Calculated properties

Task: estimate the r²SCAN result for the (100) surface of Ba2(O2)2·H2O in Fmm2.
Answer: ionization potential 4.91 eV

Q: What does r2SCAN+rVV10 give for the (010) surface of ZnLaCsTe3 in Cmcm?
A: The ionization potential is 3.36 eV.

Q: What does r²SCAN give for the (0001) surface of MoPtMgO6 in P312?
A: The ionization potential is 7.32 eV.

Task: estimate the r²SCAN result for the (102) surface of ordered In0.75Al0.25As in I-42m.
Answer: ionization potential 5.25 eV

Q: What does r²SCAN give for the (311) surface of TiSn2O6 in Pbcn?
A: The ionization potential is 7.07 eV.

Q: What does r²SCAN give for the (211) surface of KNbO3 in Pm-3m?
A: The ionization potential is 6.43 eV.

Task: estimate the r2SCAN+rVV10 result for the (100) surface of SiTeS in I212121.
Answer: ionization potential 5.42 eV

Task: estimate the r2SCAN+rVV10 result for the (0001) surface of GaSiS in R-3m.
Answer: ionization potential 5.59 eV

Task: estimate the r²SCAN result for the (010) surface of NaSbO2 in C2/c.
Answer: ionization potential 4.67 eV

Q: What does r²SCAN give for the (001) surface of Cu2ZnGeO4 in P2/c?
A: The ionization potential is 4.91 eV.

Task: estimate the r²SCAN result for the (11-20) surface of Ge3Si in P3m1.
Answer: ionization potential 4.94 eV

Q: What does r2SCAN+rVV10 give for the (001) surface of InYS2 in C2?
A: The ionization potential is 5.60 eV.

Q: What does r²SCAN give for the (0001) surface of Y2Po3 in R-3m?
A: The ionization potential is 5.54 eV.

Q: What does r²SCAN give for the (100) surface of SrPbSe2 in Fd-3m?
A: The ionization potential is 4.64 eV.

Task: estimate the r²SCAN result for the (001) surface of Li2PrAlO4 in I-42m (remark: 4f levels left out).
Answer: ionization potential 4.89 eV

Q: What does r2SCAN+rVV10 give for the (10-14) surface of Ba2PI in R-3m?
A: The ionization potential is 3.44 eV.

Task: estimate the r²SCAN result for the (011) surface of CaLiN in Pnma.
Answer: ionization potential 2.75 eV

Q: What does r2SCAN+rVV10 give for the (210) surface of HgB4As4S in I-4?
A: The ionization potential is 5.41 eV.

Task: estimate the r²SCAN result for the (031) surface of Y2PbO5 in Pnma.
Answer: ionization potential 6.01 eV

Task: estimate the r²SCAN result for the (010) surface of Ca2Ta(PO4)3 in Fddd.
Answer: ionization potential 7.17 eV

Task: estimate the r²SCAN result for the (001) surface of SnGe15Si8 in P-42m.
Answer: ionization potential 4.88 eV

Task: estimate the r2SCAN+rVV10 result for the (001) surface of Al2ZnSeS3 in Pnma.
Answer: ionization potential 6.27 eV

Q: What does r2SCAN+rVV10 give for the (100) surface of bowieite (rhodium(III) sulfide)?
A: The ionization potential is 5.28 eV.

Q: What does r2SCAN+rVV10 give for the (010) surface of In3AsSe3 in Cm?
A: The ionization potential is 5.48 eV.